Task: estimate the GGA-PBEsol result for the band of the W-F stretch of F bonded to W (mixed with the bend of OH bonded to Ga and W; the higher in wavenumber of 2 such; one mode per cell) at the reacting site after the step O-H* + WF6 → O-WF5* + HF on amorphous InGaZnO4 surface carrying 6.9 × 10¹⁴ OH/cm² (1.2 nm² cell) (remark: not checked against measurements; one small patch, and a learned potential made the glass; the product may have lower forms).
Answer: integrated IR absorption intensity per cell, polarised along the surface normal 15 km/mol

Task: estimate the GGA-PBEsol result for the band of the N-H stretch of weakly hydrogen-bonded NH2 bonded to Hf and Si (mixed with the antisymmetric N-H stretch of hydrogen-bonded NH2 bonded to Hf and Si; the higher in wavenumber of 2 such; one mode per cell) at the reacting site after the step N-H* + HfI4 → N-HfI3* + HI on β-Si3N4(0001) with 6.0 NH2 and 6.0 NH per nm² (1.5 nm² cell) (remark: not checked against measurements; the product may have lower forms).
Answer: integrated IR absorption intensity per cell, polarised along the surface normal 21 km/mol

Q: What does r²SCAN+rVV10 give for the band of the antisymmetric Si-C stretch of CH3 bonded to Si (mixed with the rock of CH3 bonded to Si; skeletal bend at Si bonded to two C, N and O; one mode per cell) at the reacting site after the step O-H* + SiMe3(NEt2) → O-SiMe2(NEt2)* + CH4 on Q³ α-cristobalite SiO2(101) surface (4.9 SiOH nm⁻²) (1.6 nm² cell) (remark: not checked against measurements; the product may have lower forms)?
A: The integrated IR absorption intensity per cell, polarised along the surface normal is 5.0 km/mol.

Q: What does rev-vdW-DF2 give for the band of the symmetric C-H stretch of CH2 bonded to two C (mixed with the symmetric C-H stretch of CH2 bonded to C and Si; one mode per cell) at the reacting site after the step Si-H* + Si(nPr)(OMe)3 → Si-Si(nPr)(OMe)2* + MeOH on H-passivated Si(100)-2×1 surface made up of H–Si–Si–H dimers (1.2 nm² cell) (remark: not checked against measurements; the product may have lower forms)?
A: The integrated IR absorption intensity per cell, polarised along the surface normal is 10 km/mol.

Q: What does GGA-PBEsol give for the band of the Al-O stretch of OH bonded to two Al (mixed with the bend of OH bonded to two Al; one mode per cell) at the reacting site after the step O-H* + SiPh(OMe)3 → O-SiPh(OMe)2* + MeOH on hydroxylated α-Al2O3(0001), with 15.3 bridging OH per nm² (1.4 nm² cell) (remark: not checked against measurements; the product may have lower forms; less sure, as it couples to atoms that were held; rough, from few k-points)?
A: The IR intensity per cell summed over both in-plane directions is 51 km/mol.

Task: estimate the GGA-PBEsol result for the band of the bend of CH bonded to two C and Ru (mixed with the C-C stretch of CH bonded to two C and Ru; the highest in wavenumber of 7 such; 2 modes per cell) at the reacting site after the step RuCp2 → Ru(C5H5)* + C5H5* on Ru(0001) with no preadsorbed species (1.0 nm² cell) (remark: not checked against measurements; the product may have lower forms).
Answer: integrated IR absorption intensity per cell, polarised along the surface normal 0.0 km/mol

Task: estimate the r²SCAN+rVV10 result for the band of the rock of CH3 bonded to In and Mo (the higher in wavenumber of 2 such; one mode per cell) at the reacting site after the step InMe3 → InMe2* + Me* on bare Mo(110) (1.1 nm² cell) (remark: not checked against measurements; the product may have lower forms).
Answer: integrated IR absorption intensity per cell, polarised along the surface normal 0.0 km/mol

Q: What does GGA-PBEsol give for the band of the torsion of CH3 bonded to N (4 modes per cell) at the reacting site after the step Hf(NEtMe)4 → Hf(NEtMe)3* + NEtMe* on clean Ge(100)-p(2×2) with buckled dimers (1.3 nm² cell) (remark: not checked against measurements; another conformer than in r2SCAN+rVV10; the product may have lower forms; rough, from few k-points)?
A: The IR intensity per cell summed over both in-plane directions is 97 km/mol.